First-principles data

Q: What does r2SCAN+U give for Ga2AlVO6 in C2/c?
A: The shear modulus of elasticity is 86.3 GPa, the Young's modulus is 226 GPa, the Poisson's coefficient ν is 0.31, the ρ_calc is 5.06 g/cm3, the bulk modulus of elasticity is 195 GPa and the A^U is 0.56.